Calculated properties

MgSr [Pm-3m], (110) slab, t_film = 17.8 Å / revPBE / work function: 2.74 eV
GeSi2N4 [Pm], In incorporated on the Ge sublattice (site 1 of 2), substitution level 1/4 / DFT (PBE) / lattice constant a: 7.913 Å / lattice constant b: 3.012 Å / lattice constant c: 7.868 Å / mean distance from the doped site to its 4 nearest neighbours: 2.036 Å / change in volume per atom: 3.541 %
2H-aluminum phosphide, (10-10) slab, t_film = 6.7 Å / PBE0@PBE / electron affinity: 3.32 eV
PbFCl-type calcium hydride bromide, sheet, 3-layer slab / r2SCAN+D4 / computed band gap: 4.59 eV
zinc-blende hafnium carbide, (110) slab, t_film = 14.3 Å / revTPSS / ionization potential: 3.10 eV
In3AlMg4 [R-3m] / DFT (LDA) / computed band gap: 0.00 eV
PtPdGeSi [Pmc21] / DFT (PBE) / lattice constant a: 3.632 Å / lattice constant b: 6.162 Å / lattice constant c: 5.730 Å
TiHf3CN3 [P4mm] / PET-OMAD-S (machine-learned potential) / bulk modulus: 248 GPa